Formula & Case & Theory & Remark & Stable charge with the Fermi level at the VBM of Al0.25Ga0.75N [e] & Stable charge with the Fermi level at the CBM of Al0.25Ga0.75N [e] \\
\hline
an N dangling bond (backed by two Ga and one Al) near the interface of Al2O3 on Al0.25Ga0.75N(0001) & 1.3 Å into the Al0.25Ga0.75N from interface 2, the N face, (000-1), of Al0.25Ga0.75N against Al2O3 & HSE06 & one site in one model; shallow levels aren't counted & 0.00 & -1 \\